Calculated properties

Within HSE06@PBE, Ga3 N1 P2 [#9] (+3% uniaxial strain parallel to [100]) is found to have a computed min. direct gap of 1.748 eV.
WCo3GeSi3 [R3] was studied in r2SCAN meta-GGA, where its density of electronic states g(E) within roughly 0.2 eV on either side of the Fermi level equals 0.706 states/eV per atom.